{"compound": "Rh5TlAl4", "space_group": "P4/mmm", "method": "r2SCAN meta-GGA", "length of lattice vector a [Å]": 2.977, "unit cell dimension c [Å]": 15.96, "density ρ [g/cc]": 9.709, "average nearest-neighbour interatomic distance [Å]": 2.590, "shortest Tl nearest-neighbour distance [Å]": 2.941, "d_max from Tl to its first coordination shell [Å]": 2.977}
{"compound": "Tl₃SeO₄F", "space_group": "No. 140", "system": "uniaxially strained by +1.2% along [001]", "method": "HSE06@PBE", "theoretical minimum direct energy gap [eV]": 4.028}
{"compound": "C6H5N3OSe", "space_group": "P21", "system": "at 6 GPa", "method": "HSE06+D3(BJ)", "conduction-band effective mass [mₑ]": 3.04}
{"compound": "Mg2CdBN3", "space_group": "P63/mmc", "method": "AM05", "compression modulus [GPa]": 95}
{"compound": "hexagonal InGaO₃", "system": "in the unit cell of InAlO₃", "method": "DFT (PBEsol)", "G_H [GPa]": 79.55, "E_VRH [GPa]": 214.8, "second-order elastic constant C11 [GPa]": 336.3, "second-order elastic constant C12 [GPa]": 214.5, "second-order elastic constant C13 [GPa]": 176.4}
{"compound": "Zr2PdNiSi4", "space_group": "Pm", "method": "DFT (PBEsol)", "theoretical electronic band gap [eV]": 0.00}
{"compound": "RhCd₃Cu₄", "space_group": "No. 139", "method": "PBEsol+DMFT", "largest long-lived d-shell local moment in the paramagnetic state [μ_B]": 0.064, "max. d-shell μ_inst [μ_B]": 1.046, "quasiparticle mass enhancement factor m*/m_b": 1.056}
{"compound": "CdGe₃Se₂Te₂", "space_group": "No. 160", "method": "mBEEF", "remark": "doubtful: it includes the strain energy of another functional's geometry", "ΔE_f [eV per atom]": -0.11}
{"compound": "ordered GeSe₀.₅Te₀.₅", "space_group": "No. 31", "method": "vdW-DF3-opt1", "ΔE_f [eV per atom]": -0.14}
{"compound": "RuNi₂Cu₂Al₅", "space_group": "No. 99", "method": "DFT (PBEsol)", "remark": "without LO-TO splitting", "ω_max(Γ) [1/cm]": 404}
{"compound": "Y₃Cu₄Ge₄", "space_group": "No. 71", "method": "r2SCAN meta-GGA", "d_max from Cu to its first coordination shell [Å]": 2.607}
{"compound": "cinnabar CdTe", "space_group": "P3121", "expt.": "CdTe (phase not stated): band gap 1.5 eV (bulk crystal)", "method": "HSE12s", "theoretical electronic band gap [eV]": 1.12}
{"compound": "PtAgO2", "space_group": "P2/m", "method": "HSE06 hybrid DFT", "theoretical electronic band gap [eV]": 1.66}
{"compound": "BiAlF6", "space_group": "R-3", "method": "SevenNet-0 (machine-learned potential)", "G_H [GPa]": 19.61, "E_VRH [GPa]": 44.39, "second-order elastic constant C11 [GPa]": 43.14, "second-order elastic constant C12 [GPa]": -6.77, "second-order elastic constant C13 [GPa]": 18.00, "second-order elastic constant C33 [GPa]": 53.34}
{"compound": "Cd₆S₅Te", "space_group": "No. 146", "method": "HSE06 hybrid DFT", "volume per atom [Å³ per atom]": 27.0}
{"compound": "Ni3SbI3", "space_group": "Pm", "system": "on the lattice of Zn3SbI3", "method": "r2SCAN meta-GGA", "net magnetization [μ_B/atom]": 0.55}
{"compound": "Lu₄AsTe₃", "space_group": "No. 65", "system": "under 1 GPa", "method": "DFT (PBEsol)", "volume per atom [Å³ per atom]": 25.2}
{"compound": "YZnSn₂", "space_group": "No. 129", "system": "uniaxially strained by +1.2% along [100]", "method": "r2SCAN meta-GGA", "unit cell dimension c [Å]": 9.851, "density ρ [g/cc]": 6.959, "average nearest-neighbour interatomic distance [Å]": 2.953, "shortest Zn nearest-neighbour distance [Å]": 2.787, "d_max from Zn to its first coordination shell [Å]": 3.297, "average Poisson strain [%]": -0.362}
{"compound": "Sc₃Hf₂TiIr₆", "space_group": "No. 65", "method": "BEEF-vdW", "ΔE_f [eV per atom]": -0.96}
{"compound": "La₆UO₁₂", "space_group": "No. 148", "system": "biaxially strained by +0.5% in the (0001) plane", "method": "DFT (PBEsol)", "remark": "without LO-TO splitting", "ω_max(Γ) [1/cm]": 681}
{"compound": "MoPtPdSi₃", "space_group": "No. 99", "system": "under 20 GPa", "method": "r2SCAN meta-GGA", "volume per atom [Å³ per atom]": 12.9}
{"compound": "Mo₃Rh₄Ir", "space_group": "No. 35", "method": "HSE06 hybrid DFT", "N(E) within ~0.2 eV of E_F [states/eV per atom]": 0.676}
{"compound": "GaBN₂", "space_group": "No. 187", "system": "under 4 GPa", "method": "GW (G0W0@r2SCAN)", "theoretical electronic band gap [eV]": 2.29}
{"compound": "YCuO₃", "space_group": "No. 57", "method": "r2SCANh", "remark": "doubtful: the result may have an error that comes from the set-up or the analysis", "median photon energy of the optical transitions [eV]": 4.674}